Computed values

Task: estimate the r²SCAN result for hexagonal SrPd2 in P63/mmc, hexagonal.
Answer: width of the photon-energy range with indefinite permittivity 0.00 eV, chroma in the L*a*b* color space 2, L* 77, a* 0.00, b* (yellowness/blueness) 2 and smallest principal value of ħω_p 1.96 eV